First-principles data

DFT (r2SCAN) predicts that an In atom (bonded to 6 O; 3.99 Å from the defect) at an O vacancy holding one H (charge +1; as H on metal; the missing O was bonded to 3 In and 1 Zn; nearest metals In at 2.0 Å, In at 2.3 Å, Zn at 2.6 Å, In at 2.7 Å and In at 3.6 Å) in amorphous In-Zn mixed oxide with a molar In-to-Zn ratio of 1:3 (remark: such values missed their lab check, which had only other elements; a learned potential made the glass) has a C_Q(¹¹⁵In) of -193 MHz and an EFG tensor asymmetry of 0.61.
r²SCAN+rVV10 predicts that one Ca atom on free-standing monolayer 1T-SnS2 with one S vacancy in the upper face (where it lands from above) (remark: this method missed its lab check) has an atom height above the monolayer mid-plane of 2.56 angstrom.
DFT (LDA) predicts that non-centrosymmetric orthorhombic Pca21 ZrO2 with S on 1.56% of the anion positions (Zr32O63S cell at zero stress, coherent polarization reversal along the Pbcm pathway, O ions moving across the cation planes) (remark: the same calculation in r2SCAN+rVV10 missed its lab check; real films switch at far lower fields) has an E_c,int from the path's maximum slope, forward direction of 13.2 MV/cm and a backward-switching intrinsic E_c, from the steepest gradient of the energy–polarization path of 13.2 MV/cm.
RPBE predicts that cobalt (P6_3/mmc, hexagonal) (tensile loading in the [2-1-13] direction, uniaxial stress state) (remark: not checked against measurements; in PBEsol an instability sets in before the peak) has a critical engineering strain ε_c at peak tensile stress of 10 %.
r²SCAN+rVV10//rev-vdW-DF2 gives the reaction Al(Me-amd)Cl2* → Al(Me-amd)Cl* + Cl* on Al/Cu-terminated η2-CuAl(001) (axes b < c < a) (Me-amd: N,N'-dimethylacetamidinate) (remark: this method puts whole depositions too far uphill) a reaction energy at infinite separation of the adsorbed species of -0.48 eV.
transition-state theory on RPBE-D3(0) on r²SCAN+rVV10 geometries predicts that one F atom on free-standing graphene with a single C vacancy whose 3 rim atoms are replaced by N (remark: not checked against measurements; the atom probably desorbs more easily than it passes; rough, by a factor of ten or more; no tunnelling) has a log₁₀ of the rate in s⁻¹ of crossing the membrane's permeation barrier from the landing site (T = 25 °C) of -56.5 and a log₁₀ of the rate in s⁻¹ of crossing the membrane's permeation barrier from the landing site (T = 400 °C) of -18.0.
DFT (r2SCAN) predicts that a silicon–hydrogen defect pair (Si_Y–H_i) in cubic yttria (charge 0, on the Y site with 6 O at 2.28 Å, atom: O with 1 Si at 1.68 Å and 3 Y at 2.40 to 2.55 Å, 1.7 Å from the defect) has a net Bader charge on O in the ground state of -1.59 e and a shift in the QTAIM atomic charge of O from its value in the defect-free crystal of -0.12 e.
RPBE//rev-vdW-DF2 gives the loss of one H atom from adsorbed HCOOH to the Mo(110) surface, leaving COOH* and H*, at a (CH3)3CN precoverage of 1.7 per nm² (A = 1.75 nm²) (remark: any barrier to entering the layer is left out) a transition-state energy relative to the gas-phase reactant of -0.44 eV.
PBEsol ΔSCF on r²SCAN+rVV10 geometries gives a Cl atom (bonded to Al of the surface) of the adsorbed product of the step WCl5 → WCl4* + Cl* on clean (111) surface of aluminum (areal coverage of 0.91 per square nanometer) (remark: not checked against measurements; the product may have lower forms) a Cl 2p3/2 binding energy shift relative to Cl bonded to H in gas-phase HCl (work function of the adsorbate-free surface added) of -5.18 eV.
DD-PBE0 on HSE06 geometries predicts that an aluminum–nitrogen defect pair (Al_Zr–N_O) in m-zirconium dioxide (q = -1, S = 1/2, 3-fold coordinated O site with a mean Zr–O distance of 2.09 Å, approximate C1 symmetry) (remark: this charge is never the stable one) has a spin population summed over all Al atoms of 0.00 electrons, a spin population summed over all N atoms of 0.88 electrons, a spin population summed over all O atoms of 0.13 electrons and a spin population summed over all Zr atoms of 0.00 electrons.
harmonic transition-state theory on r²SCAN+rVV10//rev-vdW-DF2 gives the reaction Rh(acac)(CO)2* → Rh(CH3C(O)CHC(CH2)O)(CO)2* + H* on Rh(211) precovered with 5.6 Al per nm² (1.78 nm² cell, acac: acetylacetonate) (remark: the same calculation in rev-vdW-DF2 missed its lab check on clean surfaces' barriers; it may split as it lands; the slab's lower magnetic state isn't used; may be too fast, as any rise to the separated fragments isn't counted) a log10 k_f(200 °C) in s⁻¹ of 1.1, a log10 k_f(300 °C) in s⁻¹ of 3.1 and a log10 k_f(400 °C) in s⁻¹ of 4.5.
r²SCAN+rVV10 gives the band of the Si-O stretch of OH bonded to Si (the lower in wavenumber of 2 such; one mode per cell) at the reacting site after the step Zn-O-H* + Hf(NMe2)4 → Zn-O-Hf(NMe2)3* + HNMe2 (earlier: ZnMe2 binds at O-H and loses Me as CH4, then H2O replaces the grafted group's Me with OH, releasing CH4) on (101) surface of α-cristobalite SiO2 with 4.9 Q³ silanols/nm² (simulation cell of 1.6 nm²) (remark: the product may have lower forms) an average length of the stretching bonds of 1.630 angstrom and a longitudinal Cartesian force constant between the bonded atoms of 26.2 eV/Å².
DFT (r2SCAN) gives a vacancy of O next to a vacancy of O in ZrSiO4 (I41/amd) (charge -2) (remark: such values missed their lab check) an O 1s E_B(defective) − E_B(pristine) in the initial-state picture for an atom 4.2 Å from the defect centre of -0.31 eV.
r²SCAN+rVV10 predicts that CH3CH(OH)CH3 on a clean nickel (111) surface (molecular adsorption, coverage 1.20 nm⁻²) (remark: this method missed its lab check) has an electronic adsorption energy ΔE_ads, exothermic negative of -0.90 eV.
hybrid DFT (HSE06) gives N substituting for O, with H added, near the a-Al2O3/a-InGa3Zn2O8 interface (0.2 angstroms inside the InGa3Zn2O8 (amorphous) from interface 1) (remark: one site in one model; a metastable level; the glass itself may hold the carrier; the passivant doesn't stay bonded at the defect; a nearby site is lower; a lower state of another sort isn't counted; includes a wider rearrangement of the stack; an unsure charge correction; its depth differs with its charge; this method missed its lab check) a +4/+3 trap level above the valence band edge of amorphous InGa3Zn2O8 of 2.02 eV.
DD-PBE0 on HSE06 geometries gives Au on Al's site in wurtzite AlN (P63mc) (charge +2, spin 1, about C3v symmetry, nucleus: Au with 4 N at 2.07 to 2.10 Å, part of the defect, 2.09 Å from the atom with the most spin) an integrated spin magnetization in the atom's Voronoi volume of 0.409 electrons.
r²SCAN+rVV10 gives a rearranged form of bare C54-TiSi2(001), after adsorbing 7.7 F per nm² (1.57 nm² cell) (remark: a rebuilt layer, which a real surface needn't reach) an average Bader charge before modification on lifted surface Si bonded to 5 added F of -0.63 e and an average Bader charge after modification on lifted surface Si bonded to 5 added F of 3.40 e.
harmonic transition-state theory on optB88-vdW//rev-vdW-DF2 gives the loss of one H atom from adsorbed N2H4 to the Ru(0001) surface, leaving NH2NH* and H*, at a CH3 precoverage of 5.9 per nm² (A = 1.02 nm²) (remark: the same calculation in rev-vdW-DF2 missed its lab check on clean surfaces' barriers) a log10 k_f(200 °C) in s⁻¹ of 6.7, a log10 k_f(300 °C) in s⁻¹ of 7.9, a log10 k_f(400 °C) in s⁻¹ of 8.7 and a base-10 logarithm of the per-site reverse rate constant in s⁻¹ at 300 °C and unit coverages of 1.2.
RPBE//rev-vdW-DF2 predicts that CCCHCHCC adsorbed on the Ir(100) surface (remark: the same calculation in rev-vdW-DF2 missed its lab check) has a formation energy referenced to gas-phase CH4 and H2 of 7.86 eV.
PBEsol ΔSCF on r²SCAN geometries gives an indium–indium defect pair (In_Hf–In_Hf) in monoclinic hafnia (P2_1/c, monoclinic) (charge 0, atom: In with 7 O at 2.09 to 2.42 Å, part of the defect) (remark: such values missed their lab check, which had only other elements) an In 3d core-level shift with respect to In_Hf in the -1 charge state of 0.54 eV.
DFT (r2SCAN) gives InGaZnO4 in the R3m structure with 11.1% Se occupancy of the Ga positions (dopant density 1.4×10²¹ cm⁻³) (crystalline, Ga and Zn in distinct layers, ordered neutral dopants, lattice constants fixed at pristine r2SCAN values, dopant site symmetry m, SOC neglected) (remark: not checked against measurements; another form is close in energy, and other methods may prefer it) a CB velocity ratio (doped/undoped, corrected for zone folding, at the E_F expected for 1 e⁻ per dopant) of 0.95, a spectral weight of the unfolded conduction band at the level corresponding to one electron per dopant of 85 %, a Se character of the CB (at E_F for 1 e⁻ per dopant) of 2.3 % and a projected weight of the undoped conduction band on the atom to be replaced, at the level one electron per dopant would reach of 1.8 %.
DFT (r2SCAN) gives an O atom (bonded to 1 In, 2 Ga and 1 Zn; 2.79 Å from the defect) at an O vacancy holding one H (charge +1; as H on metal; the missing O was bonded to 1 In and 2 Ga; nearest metals Ga at 1.8 Å, In at 2.3 Å, Zn at 2.8 Å, Zn at 2.8 Å and Zn at 3.1 Å) in amorphous oxide with a metal composition of In:Ga:Zn = 1:2:1 (remark: such values missed their lab check; a learned potential made the glass) a ¹⁷O quadrupole coupling constant (C_Q) of 2.29 MHz and an EFG tensor asymmetry of 0.85.
transition-state theory on HSE06-D3(BJ)//r²SCAN+rVV10 predicts that the reaction O-Si(SiCl3)Cl2* + H2O → O-Si(SiCl3)Cl(OH)* + HCl (co-reactant's ligand exchange; following O-H* + Si2Cl6 → O-Si(SiCl3)Cl2* + HCl; the grafted Si is bonded to one O and two OH of the surface; SiCl3 = trichlorosilyl) on hydroxylated α-Al2O3(0001) surface bearing 15.3 bridging OH per nm² (simulation cell of area 1.37 nm²) (remark: r2SCAN+rVV10 missed its lab check on barriers; the products lie above the transition state; the saddle may be that of another motion) has a log10 of the barrier-crossing rate in s⁻¹ per vacant site from the gas phase at 100 °C and 1 Torr of 4.8, a log10 of the barrier-crossing rate in s⁻¹ per vacant site from the gas phase at 200 °C and 1 Torr of 4.4, a log10 of the barrier-crossing rate in s⁻¹ per vacant site from the gas phase at 300 °C and 1 Torr of 4.1, a log10 of the barrier-crossing rate in s⁻¹ per vacant site from the gas phase at 400 °C and 1 Torr of 3.9, a log10 surface reaction rate constant (s⁻¹, from the adsorbed state, 100 °C) of 5.5 and a log10 surface reaction rate constant (s⁻¹, from the adsorbed state, 200 °C) of 7.0.
transition-state theory on r²SCAN+rVV10 with PBEsol's prefactor gives a single Sb atom adsorbed at the B step edge (triangular microfacet) of Pt(111) (remark: this method missed its lab check on barriers; the slab's magnetism may be an artefact; the prefactor is assumed, and may be tenfold off) an exchange rate per path for step descent at 25 °C of 110 s⁻¹, an exchange rate per path for step descent at 100 °C of 13000 s⁻¹, an exchange rate per path for step descent at 250 °C of 3.1e+06 s⁻¹ and an exchange rate per path for step descent at 400 °C of 6.4e+07 s⁻¹.